{"formula": "C15 Nb4 P1 Si4 Ta8", "sg": "P3m1", "xc": "AM05", "electronic density of states near the Fermi level (within about 0.4 eV) [states/eV per atom]": 0.390}
{"formula": "Ag1 Ca1 S4 Ta1", "sg": "Cmcm", "case": "substitutional La impurity at the Ca site (La_Ca), 1 in 4", "xc": "HSE", "remark": "doubtful: it includes the strain energy of another functional's geometry", "energy of substitution [eV]": 0.4}
{"formula": "TlHF2", "case": "(100) film, about 9 Å thick (on the ordered crystal's own axes), with Cl for the outermost F", "xc": "r²SCAN", "ionization potential [eV]": 7.4}
{"formula": "fergusonite DyNbO4", "xc": "DFT-LDA", "maximum site-projected spin moment [Bohr magnetons]": 4.883}